First-principles data

1. V$_{4}$CoIr$_{4}$ (I4/mmm, #139): DFT (r2SCAN) DOS at the Fermi level (SOC included) 0.73 per eV per atom, cohesive energy with SOC 5.83 eV atom⁻¹
2. Ni$_{4}$InSb$_{12}$ (Im$\bar{3}$, #204): DFT (r2SCAN) DOS at the Fermi level (SOC included) 0.54 per eV per atom
3. Ba$_{2}$BiZnO$_{6}$ (Fm$\bar{3}$m, #225): DFT (r2SCAN) DOS at the Fermi level (SOC included) 0.54 per eV per atom
4. Sr$_{2}$AgAu$_{2}$ (Immm, #71): DFT (r2SCAN) DOS at the Fermi level (SOC included) 0.48 per eV per atom